Simulation summary

## Cu2CdSiSe4 (Pmn21, No. 31), +2% [010] uniaxial strain
PBEsol results
strain-induced change in total energy: 1.841 meV atom⁻¹
uniaxial stress (tension positive): 1.359 GPa

## KNaAg2Te2 (P-3m1, No. 164)
PBEsol+D3 results
remark: doubtful: it includes the strain energy of another functional's geometry
E_form: -0.50 eV atom⁻¹

## SrCaCuGa (R3m, No. 160)
SevenNet-l3i5 (machine-learned potential) results
remark: without LO-TO splitting
highest-frequency Γ mode without LO–TO splitting: 188 1/cm

## Si3CGe2 (I-4m2, No. 119), -3.6% [110] uniaxial strain
LDA results
electronic density of states near the Fermi level (within about 0.2 eV): 0.097 states/eV per atom
strain-induced change in total energy: 9.268 meV atom⁻¹
uniaxial stress (tension positive): -4.634 GPa

## Ti4C2GeAl (P-6m2, No. 187)
r2SCAN results
electronic density of states near the Fermi level (within about 0.2 eV): 0.373 states/eV per atom

## ScInAl2N4 (C2/m), +2% biaxial strain in the (001) plane, other dimensions held
r2SCAN results
calculated direct band gap: 2.438 eV

## CaZnGa2Al (I-4m2, No. 119)
r2SCAN results
electronic density of states near the Fermi level (within about 0.2 eV): 0.190 states/eV per atom

## BaPdSe2O6 (C2/c, No. 15)
r2SCAN results
remark: without LO-TO splitting
highest-frequency Γ mode without LO–TO splitting: 843 1/cm

## YCu2Si2 (I4/mmm, No. 139)
r2SCAN results
incompressibility: 125 GPa

## Ca2BiTaO6 (R-3, No. 148)
HSE06 results
calculated electronic band gap: 3.44 eV

## AlInGa2O4F4 (Amm2, No. 38)
LDA results
E_form: -2.58 eV atom⁻¹

## Mo2Ru (Fd-3m, No. 227)
WC results
electronic density of states near the Fermi level (within about 0.4 eV): 0.743 states/eV per atom

## CrMo2Pd6Zn3 (Cmmm)
PBEsol results
remark: not the ground state; without LO-TO splitting
highest-frequency Γ mode without LO–TO splitting: 235 1/cm

## Au3SbSe4 (P-43m, No. 215)
PBEsol results
E_form: 0.10 eV atom⁻¹

## Sr2MnZnO2Se2 (Cm, No. 8)
r2SCAN+rVV10 results
magnetization M: 0.00 μ_B/atom

## BaAg2SiSTe3 (Cm)
MACE-MPA-0 (machine-learned potential) results
E_form: -0.62 eV atom⁻¹

## AgAl3 (P4/nmm, No. 129)
r2SCAN-L results
calculated electronic band gap: 0.00 eV

## Cr3Si (Fm-3m), -0.8% uniaxial strain along [001]
r2SCAN results
remark: doubtful
theoretical density: 6.364 g/cm^3
average nearest-neighbor distance: 2.499 Å
distance from silicon to the closest atom in its first coordination shell: 2.499 Å
distance from Si to its farthest first-shell neighbor: 2.499 Å
average transverse strain: 0.208 %
observed: unstrained Cr3Si (A15, Pm-3n): density 6.52 g/cm³ (pycnometric)

## Zr4NiCu (I422, No. 97)
PBEsol results
E_form: -0.24 eV atom⁻¹

## Ag2ZnSiS4 (Pc)
r2SCAN results
εs: 8.5

## Ti4Bi2Sb5As (Amm2, No. 38), -2.4% (010) biaxial strain
LDA results
mean atomic volume: 20.1 Å³/atom

## MgSc2CSb (P4/mmm, No. 123)
SCAN results
calculated electronic band gap: 0.00 eV

## Pb4At5I3 (Cm, No. 8)
r2SCAN+rVV10 results
theoretical density: 7.142 g/cm^3
average nearest-neighbor distance: 3.270 Å
lattice constant a: 29.88 Å
lattice constant b: 4.590 Å
lattice parameter c: 7.942 Å
lattice parameter β (conventional cell): 105.3 degrees

## HfNb2C (Cmmm, No. 65)
PBEsol+SOC results
electronic density of states near the Fermi level (within about 0.2 eV): 0.545 states/eV per atom